Calculated properties

monoclinic MoMn2P12 [No. 15], (10-1) slab, no spin by r2SCAN → vacuum work function 5.29 eV
HfTiO4 [P2/c] by r2SCAN+U → cell volume per atom 11.1 Å³ per atom
tetragonal AgCd2AlS4 [No. 121], (102) slab by r2SCAN+rVV10 → specific surface energy 0.66 J/m2
rhombohedral NaSbTe2 [No. 166] by r2SCAN → cell volume per atom 31.7 Å³ per atom
triclinic ScSe5 [No. 2] by r2SCAN → D_calc 4.29 g/cc, energy relative to competing phases 120 meV per atom, cohesive energy (E_coh) 3.48 eV per atom
tetragonal Hg2GeSe4 [No. 82] by r2SCAN+rVV10 → magnetic moment 0.00 μB/atom
SrAgAs [P63/mmc] by HSE06 → calculated direct band gap 0.36 eV
tetragonal NiTaO4 [No. 109] by r2SCAN+U → cell volume per atom 10.7 Å³ per atom